DFT results

revPBE predicts that TiCo$_2$Mn (110) (#225) (d$_{slab}$ = 4.0 Å) (remark: doubtful: it includes the strain energy of another functional's geometry) has a surface energy γ of 2.28 J m⁻².
HSE06@PBE predicts that InAl$_2$P$_3$ (100) (#44) (d$_{slab}$ = 4.0 Å) has a calculated electronic band gap of 2.97 eV.
r²SCAN predicts that Ti$_6$NbN$_7$ (#166) has a density of states within about 0.4 eV of the Fermi energy of 0.415 states/eV per atom.
LDA gives ordered GeS$_{0.25}$Se$_{0.25}$Te$_{0.5}$ (#11) (remark: doubtful: it includes the strain energy of another functional's geometry) a ΔE$_f$ of -0.16 eV/atom.
PBE gives Ba4Zr2TiNbO12 (I4/mmm) a mixing enthalpy with respect to P4/mmm Ba$_2$ZrTiO$_6$ and P4/mmm Ba$_2$ZrNbO$_6$ of -5.314 meV per atom.
PBEsol gives a neutral magnesium antisite on the zinc site (Mg$_\text{Zn}$) in ordered Mg$_{0.6}$Zn$_{0.4}$O (#166) (40-atom simulation cell) a mean outward relaxation of the nearest neighbours around the defect of -0.021 angstrom and a largest displacement of a host atom of 0.026 angstrom.
r²SCAN+D3(BJ) gives In$_3$P$_2$Sb (010) (#44) (d$_{slab}$ = 12.9 Å) an electron affinity χ of 3.97 eV.
GLLB-SC gives ordered Zn$_{0.25}$Cd$_{0.75}$Se$_{0.5}$S$_{0.25}$Te$_{0.25}$ (#6) (remark: doubtful) a hole effective mass (harmonic mean over directions) of 0.552 mₑ.
WC predicts that GaB$_3$Sb$_2$P$_2$ (#35) (remark: doubtful: the k-mesh, or the interpolation on it, may be too coarse) has an elastic Debye temperature θ$_D$ of 485.4 K.
PET-OMat-S (machine-learned potential) gives a lead-on-gallium substitution (Pb$_\text{Ga}$) (site 1 of 2) in In$_2$GaN$_3$ (#156) (1 out of 6) an energy of substitution of 2.23 eV.
rVV10 gives ordered Sn$_{0.5}$Ge$_{0.5}$I$_2$ (#10) a mass density of 4.926 g cm⁻³, an avg. NN distance r$_{NN}$ of 3.101 angstrom, an average bond length from Ge to its 6 closest atoms of 3.082 angstrom and an average bond length from Sn to its 6 closest atoms of 3.211 angstrom.
MS2 gives AlInGaB3N3P3 (P3) (remark: doubtful: it includes the strain energy of another functional's geometry) a ΔE$_f$ of -0.50 eV/atom.
rSCAN gives fcc hafnium (110) (d$_{slab}$ = 14.0 Å) a work function Φ of 3.39 eV. Measurements on Hf (P63/mmc) find a work function of 3.9 eV (commercially pure, 0.2-3% Zr).
Stillinger-Weber (force field) predicts that ordered ZnTe$_{0.25}$S$_{0.25}$Se$_{0.5}$ (#6) has a cell volume per atom of 23.6 Å^3/atom.
LDA gives a neutral tin antisite on the titanium site (Sn$_\text{Ti}$) in TiSnSe$_2$Te$_2$ (#6) (24 atoms per supercell, pure elements as reference) (remark: doubtful: it includes the strain energy of another functional's geometry) a formation energy E$_f$ of 2.05 eV.
HSE06@PBE gives ordered GaAs$_{0.8}$Sb$_{0.2}$ (010) (#8) (d$_{slab}$ = 8.1 Å) an electron affinity χ of 3.71 eV.
PBEsol predicts that a neutral cobalt antisite on the phosphorus site (Co$_\text{P}$) in lithium cobalt phosphate (#82) (35-atom simulation cell) (remark: doubtful) has a mean outward relaxation of the nearest neighbours around the defect of 0.199 angstrom and a largest displacement of a host atom of 0.202 angstrom.
HSE06 predicts that In$_2$As$_3$Sc$_3$N$_8$ (#6) has a calculated electronic band gap of 1.36 eV.
PBE predicts that a two-dimensional structure of CdI2-type iron(II) bromide (N = 3 layers) has a work function Φ of 5.11 eV.
r²SCAN gives MoCoSi (110) (#216) (d$_{slab}$ = 7.8 Å) a magnetic moment per atom of 0.00 μB/atom.
HSE06@PBE gives the (010) surface of InAl3As4 (Cm) (4.1 Å film) an electron affinity χ of 3.45 eV.
HSE06@PBE gives NaLiSe (110) (#216) (d$_{slab}$ = 13.8 Å) (remark: doubtful: the cells may differ in a second way, such as a distortion that only some of them made, so their differences needn't come from the stated change) a calculated minimum direct band gap of 3.116 eV.
PBE+D3(BJ) predicts that As substituting for Sn in GeSiCSn (P3m1) (1 in 9) has a density of states within about 0.4 eV of the Fermi energy of 0.120 states/eV per atom.
HSE06@PBE gives ordered Ga$_{0.75}$Al$_{0.25}$As (11$\bar{2}$0) (#156) (d$_{slab}$ = 6.0 Å) a calculated minimum direct band gap of 1.569 eV. When Ga0.75Al0.25As (alloy, F-43m) is measured, the band gap is 1.81 eV (film, 300 K, direct, reflectivity).